First-principles data

[r²SCAN+rVV10//rev-vdW-DF2] decomposition of surface-bound CHCC(O)CHCHCC to surface-bound CHCCCHCHCC and oxygen adatom on Rh(100) (remark: the same calculation in rev-vdW-DF2 missed its lab check): E_TS − E_IS, with the adsorbed reactant as initial state = 1.29 eV
[r²SCAN+rVV10] Ir(111), with a quarter layer of O in fcc hollows (2×2), band of the bend of CH bonded to two C and Pt (mixed with the bend of CH bonded to two C, Ir and Pt; the 2nd highest in wavenumber of 6 such; one mode per cell) at the reacting site after the step Pt(MeCp)Me3 → C9H15Pt* + H* (Pt(MeCp)Me3 dissociates at a C-H bond of the ring's methyl), 1.0 nm² cell (remark: the product may have lower forms): relative contribution of the named vibration to the band = 62 %
[RPBE//rev-vdW-DF2] adsorbed CO on Si-terminated NbSi2(10-12) carrying 11.7 pre-adsorbed O per nm², 1.53 nm² cell (remark: the same calculation in rev-vdW-DF2 missed its lab check on clean surfaces; the surface itself rearranges; the layer rearranges into a higher form than its reference, and a lower one may exist; the layer has a lower arrangement that the search missed; may include a further rebuilding of the surface): E_ad (negative = bound) = -0.93 eV, adsorption energy penalty vs. the clean surface (positive = weaker binding) = 0.09 eV
[rev-vdW-DF2 with HSE06 band edges] ordered Mg0.25Zn0.75Se [P-43m], La-on-Zn substitution (La_Zn), an ordered alloy, with the pure elements as reservoirs (remark: not converged with the cell's size; not checked against measurements): defect formation energy E^f for a mid-gap Fermi level = -1.53 eV, equilibrium charge state for a mid-gap Fermi level = 1 e